| Crystal | Space group | Case | Functional | Result |
|---|---|---|---|---|
| Ni2Cu2Al | I4/mmm | +1% biaxial strain in the (001) plane | DFT-LDA | N(E) within ~0.2 eV of EF 0.442 states/eV per atom |
| ZrW2Si2 | P4/mbm | - | GGA-PBEsol | N(E) within ~0.2 eV of EF 0.609 states/eV per atom; shear modulus (VRH average) 61.92 GPa; aggregate Young's modulus Y (VRH) 168.9 GPa; single-crystal elastic constant C11 262.9 GPa; single-crystal elastic constant C12 155.5 GPa; single-crystal elastic constant C13 189.2 GPa |
| Zr2MoAu | P4/mmm | +1.5% shear strain between [100] and [001] | WC | N(E) within ~0.2 eV of EF 0.791 states/eV per atom; average Fermi velocity 3.937 10⁵ m/s; strain-induced change in total energy 0.485 meV/atom; tangential stress 0.622 GPa |
| full-Heusler MnCo₂Al | - | +1.6% biaxial strain in (001), no Poisson relaxation | HSE | N(E) within ~0.2 eV of EF 0.344 states/eV per atom; spin polarisation near the Fermi level -24.22 %; largest local magnetic moment (spin contribution) 4.030 μB |
| tetragonal Al5 Ir1 La1 | P4/mmm, No. 123 | - | r²SCAN | N(E) within ~0.2 eV of EF 0.236 states/eV per atom |
| HfPd | Pmma | - | HSE | N(E) within ~0.2 eV of EF 0.434 states/eV per atom; average Fermi velocity 5.282 10⁵ m/s |
| LaCuP | I41md | on the lattice of LaRhP | GGA-PBEsol | N(E) within ~0.2 eV of EF 0.657 states/eV per atom; directionally averaged bare plasma frequency 2.885 eV; ħω_p,ab 3.036 eV; unscreened plasma frequency along c 2.555 eV; direction-averaged resistivity scaling figure of merit (ρ0λ) 19.53 10⁻¹⁶ Ω m²; resistivity–mean free path product in the basal plane 18.22 10⁻¹⁶ Ω m² |
| trigonal Ir2 Mg1 Sn2 | P3̄m1, No. 164 | -1.5% (112̄0) biaxial strain | optB88-vdW | N(E) within ~0.2 eV of EF 0.414 states/eV per atom |